| Compound | Symmetry | Method | Enthalpy of mixing ΔH_mix from the P213 end members RhAl and RhGa [meV atom⁻¹] |
|---|---|---|---|
| Al1 Ga1 Rh2 | P2₁ | DFT (PBEsol) | -0.790 |